Calculated properties

[r2SCAN + spin-orbit coupling] BaLu2O4 in Fd-3m, electrons as charge carriers: absolute Seebeck coefficient S(T = 300 K) at doping level N = 1e+18 cm⁻³ = -380 μV K⁻¹, absolute Seebeck coefficient S(T = 300 K) at doping level N = 1e+19 cm⁻³ = -191 μV K⁻¹, absolute Seebeck coefficient S(T = 300 K) at doping level N = 1e+20 cm⁻³ = -58 μV K⁻¹